Q: What does GGA-PBEsol give for WRh2Al (No. 123)?
A: The density of states within about 0.2 eV of the Fermi level is 0.315 states/eV per atom, the mean Fermi velocity is 5.932 10⁵ m/s, the shear modulus (Hill average) is 145.9 GPa, the Young's modulus (Hill average) is 368.5 GPa, the elastic constant C11 is 498.9 GPa and the elastic constant C12 is 109.4 GPa.

Q: What does HSEsol give for Ag4AuSnSb2 (P-4m2)?
A: The density of states within about 0.2 eV of the Fermi level is 0.248 states/eV per atom.

Q: What does MACE-MPA-0 (machine-learned potential) give for Ti4Ru3Al (Pmmm) (remark: without LO-TO splitting)?
A: The highest zone-center phonon frequency is 349 cm⁻¹.

Task: estimate the HSE06 result for WNiP (No. 189) (uniaxially strained by -3.6% along [0001]).
Answer: theoretical band gap 0.00 eV

Q: What does rSCAN give for Hf3ZrAs4O2 (No. 38)?
A: The density of states within about 0.2 eV of the Fermi level is 0.125 states/eV per atom.

Task: estimate the r²SCAN result for ScTi4Tl5 (No. 123) (remark: doubtful: the cells may be in different spin or electronic states, so their differences needn't come from the stated change).
Answer: net magnetic moment 0.07 μB per atom

Q: What does r²SCAN give for Co8BC3 (No. 12) (FM spin arrangement) (remark: doubtful)?
A: The net magnetic moment is 0.48 μB per atom.

Q: What does WC give for PdPt4 (No. 12)?
A: The theoretical band gap is 0.00 eV.

Task: estimate the r²SCAN result for Al4N3As (Cm).
Answer: density of states within about 0.2 eV of the Fermi level 0.027 states/eV per atom

Task: estimate the GGA-PBEsol result for SnGe14Si (No. 160).
Answer: formation energy 0.03 eV per atom

Q: What does GGA-PBEsol give for Zr2Co2Li (No. 71)?
A: The density of states within about 0.2 eV of the Fermi level is 0.784 states/eV per atom.

Task: estimate the HSE06 result for CsMoSeO6 (No. 149) (remark: doubtful: it includes the strain energy of another functional's geometry).
Answer: formation energy -1.34 eV per atom

Q: What does rigid-ion Morse (force field) give for Mg2TiO4 (No. 74) (biaxially strained by -2.4% in the (010) plane)?
A: The energy relative to the unstrained cell is 11.12 meV/atom and the mean in-plane stress, positive in tension is -6.919 GPa.

Q: What does GGA-PBEsol give for La2NiCu (No. 11)?
A: The volume is 22.9 Å³ per atom.

Q: What does GGA-PBEsol give for ScAlN2 (No. 12) (at the lattice parameters of GaAlN2)?
A: The static dielectric constant is 27.5.

Task: estimate the HSE06 result for Rb2Cd2PBi (No. 99).
Answer: theoretical smallest direct gap 0.482 eV

Task: estimate the r²SCAN result for Y3SnN (No. 221) (remark: doubtful: two programs disagree under PBEsol).
Answer: mean distance to the nearest neighbour 2.594 Å and mean distance from the Sn site to its 12 nearest neighbours 3.388 Å

Task: estimate the GGA-PBEsol result for Sr2Ag2NiO2Se2 (No. 139).
Answer: volume 17.4 Å³ per atom

Q: What does GGA-PBEsol give for PrTiGe (No. 129) (+2.4% (100) biaxial strain, out-of-plane dimension fixed) (remark: doubtful: the cells may be in different spin or electronic states, so their differences needn't come from the stated change)?
A: The density of states within about 0.2 eV of the Fermi level is 3.188 states/eV per atom, the spin polarisation near the Fermi level is 63.05 % and the energy relative to the unstrained cell is 4.775 meV/atom.

Q: What does LDA give for C4H3Cl2NS (P21/c) (at 6 GPa)?
A: The theoretical band gap is 2.49 eV.

Q: What does GW (G₀W₀@HSE06) give for InAl3BAs5 (No. 8)?
A: The theoretical band gap is 1.61 eV.

Q: What does LDA give for AlB4N5 (No. 119) (-1.5% (100) biaxial strain, out-of-plane dimension fixed)?
A: The hole mass (harmonic mean over directions) is 0.976 m_e.

Q: What does WC give for CsHBr2 (No. 140)?
A: The formation energy is -1.38 eV per atom.

Q: What does B3LYP give for SnGe3Te4 (No. 47)?
A: The theoretical smallest direct gap is 0.422 eV.